Computed values

Crystal  Symmetry  Case  Theory  Result
Ta6V7  R-3m, rhombohedral  O_i  DFT (r2SCAN)  binding energy (BE) of one additional O atom 3.38 eV; relaxation volume of one O interstitial 8.1 Å³; change in total magnetic moment of the cell on adding one O atom 0.00 μB
SrLa2Co3O9  P-1, triclinic  O_i  DFT (r2SCAN)  binding energy (BE) of one additional O atom -1.48 eV; relaxation volume of one O interstitial 10.5 Å³; change in total magnetic moment of the cell on adding one O atom -4 μB; magnitude of the volume change on inserting one O atom 10.51 Å³
Y2(CN2)3 (yttrium carbodiimide)  C2/m, monoclinic  O_i  DFT (r2SCAN)  binding energy (BE) of one additional O atom -0.30 eV; relaxation volume of one O interstitial 1.6 Å³; change in total magnetic moment of the cell on adding one O atom 0.00 μB
Nb3AlC2  P6_3/mmc, hexagonal  O_i  DFT (r2SCAN)  binding energy (BE) of one additional O atom 3.65 eV; relaxation volume of one O interstitial 2.7 Å³; change in total magnetic moment of the cell on adding one O atom 0.00 μB
CaNiVO(PO4)2  Pnma, orthorhombic  O_i  r²SCAN+U  binding energy (BE) of one additional O atom -1.20 eV; relaxation volume of one O interstitial 2.7 Å³; change in total magnetic moment of the cell on adding one O atom 0.00 μB; magnitude of the volume change on inserting one O atom 2.72 Å³
Ni31Si12  P321, trigonal  O_i  DFT (r2SCAN)  binding energy (BE) of one additional O atom 0.17 eV; relaxation volume of one O interstitial 9.9 Å³; change in total magnetic moment of the cell on adding one O atom 0.00 μB
hexagonal gadolinium indate  -  O_i  DFT (r2SCAN)  binding energy (BE) of one additional O atom -1.29 eV; relaxation volume of one O interstitial 3.6 Å³; change in total magnetic moment of the cell on adding one O atom 0.00 μB
V3Ga2C  P4_132, cubic  O_i  DFT (r2SCAN)  binding energy (BE) of one additional O atom 0.68 eV; relaxation volume of one O interstitial 11.0 Å³; change in total magnetic moment of the cell on adding one O atom 0.00 μB
Hf3Cu4Si2  P-62m, hexagonal  O_i  DFT (r2SCAN)  binding energy (BE) of one additional O atom 2.73 eV; relaxation volume of one O interstitial 7.8 Å³; change in total magnetic moment of the cell on adding one O atom 0.00 μB
HfNb2C2  Immm, orthorhombic  O_i  DFT (r2SCAN)  binding energy (BE) of one additional O atom 4.44 eV; relaxation volume of one O interstitial -0.6 Å³; change in total magnetic moment of the cell on adding one O atom 0.00 μB
Sc2AsS  R-3m, rhombohedral  O_i  DFT (r2SCAN)  binding energy (BE) of one additional O atom 3.20 eV; relaxation volume of one O interstitial 13.2 Å³; change in total magnetic moment of the cell on adding one O atom 0.00 μB
Sc2CuGa8  P4/mmm, tetragonal  O_i  DFT (r2SCAN)  binding energy (BE) of one additional O atom 2.14 eV; relaxation volume of one O interstitial 11.8 Å³; change in total magnetic moment of the cell on adding one O atom 0.00 μB